HSE06 run on Sr2Zn3Ga5 in P-4m2, neutral Ga vacancy (site 4 of 4), 30-atom cell finished: DOS within ~0.4 eV of EF = 0.295 states/eV per atom